Simulation summary

With r²SCAN, we obtain for an O atom (bonded to 1 In and 2 Ga; 3.67 Å from the defect) at interstitial H (charge -1; as a hydroxyl; nearest metals Ga at 2.3 Å, In at 2.5 Å, In at 2.8 Å, In at 3.1 Å and In at 3.4 Å) in amorphous indium-gallium oxide (1:1 In:Ga) (remark: such values missed their lab check; a learned potential made the glass; metals trap two of the electrons, and in HSE06 such forms are almost never as stable as charge +1; includes a lasting rearrangement of the glass) a quadrupole coupling C_Q of ¹⁷O of 6.30 MHz and a field-gradient asymmetry η of 0.25.
Calculations on the reaction H2O* → OH* + H* on Al-terminated γ-TiAl(110) with harmonic transition-state theory on RPBE//rev-vdW-DF2 yield a log10 of the forward rate constant in s⁻¹ (200 °C) of 8.3, a log10 of the forward rate constant in s⁻¹ (300 °C) of 8.9, a log10 of the forward rate constant in s⁻¹ (400 °C) of 9.3, a log10 of the backward rate constant in s⁻¹ (300 °C, per site at unit coverages) of 0.7 and a log10 of the reaction probability per collision from the gas (300 °C) of -3.9.
Calculations on Al(acac)(CH3)2 adsorbed on Al/Sc-terminated Al3Sc(111) (acac: acetylacetonate) with RPBE//rev-vdW-DF2 (remark: the same calculation in rev-vdW-DF2 missed its lab check) yield an adsorption energy (negative if bound) of 0.57 eV and a formation energy (against Al(s), CH4(g), H2O(g) and H2(g)) of 6.37 eV.
Calculations on hydrogen at an interstitial site near the junction of orthorhombic-phase HfO₂(100) and amorphous SiO₂ (0.8 Å from interface 2 in a-SiO₂, bonded to 1 O for q = +1 and to 2 Hf for q = -1) with r²SCAN (remark: one site in one model; one charge is only metastable; the H stays a proton, with its electrons on the stack's own atoms; the same calculation in HSE06 missed its lab check) yield a transition level above valence band of orthorhombic HfO2 (+1/0) of 5.37 eV.
With transition-state theory on r2SCAN+rVV10, we obtain for the reaction O-H* + butanal → O-(butanal·H)* on amorphous Al₂O₃ with 7.2 OH/nm² (at a gas pressure of 10 Pa, in a 1.11 nm² simulation cell) (remark: this method missed its lab check on sticking probabilities; includes a surface proton's move; one patch of a glass that a learned potential made; other bonds change too; the product can fall back, so it assumes a further step that takes 1 s; the slab has a lower form; with estimated vibrations) a log10 of the net rate per site in s⁻¹, ignoring competing reactions (150 °C) of -12.4, a log10 of the net rate per site in s⁻¹, ignoring competing reactions (250 °C) of -12.8, a log10 of the net rate per site in s⁻¹, ignoring competing reactions (350 °C) of -13.1 and a log10 of the net rate per site in s⁻¹, ignoring competing reactions (450 °C) of -13.4.
With ωB97M-V//ωB97X-D3(BJ), we obtain for the gas-phase ion-pair dissociation e⁻ + HNiPr₂ → NiPr₂⁺ (rearranged) + H⁻ + e⁻ (parent molecule: diisopropylamine) (remark: not checked against measurements) a thermochemical threshold energy at 0 K of 8.30 eV.
With LAK, we obtain for Al_Ti in the TiN(001)–m-HfO₂(010)–TiN(001) capacitor stack with 3.7 surplus O per nm² (in the interfacial atomic layer of the electrode at interface 1, 5 N and 1 O nearest neighbours, areal density 9.4×10¹³ cm⁻²) (remark: one site in one model; only its sign was checked against measurements) a shift of the electron barrier (positive if the effective work function rises) of 0.00 eV.
With PBEsol on HSE06 geometries, we obtain for a Mnᵢ center in diamond cubic silicon (Fd3̄m) (charge +1, spin 2, about C3v symmetry, nucleus: Si with 4 Si at 2.36 to 2.41 Å and 1 Mn at 2.73 Å, 2.73 Å from the atom with the most spin, mean of 3 alike) (remark: the isotropic part lacks core polarization) an isotropic ²⁹Si hyperfine coupling a of -2.41 MHz and an axial ²⁹Si hyperfine coupling b (A∥ = a + 2b) of -1.88 MHz.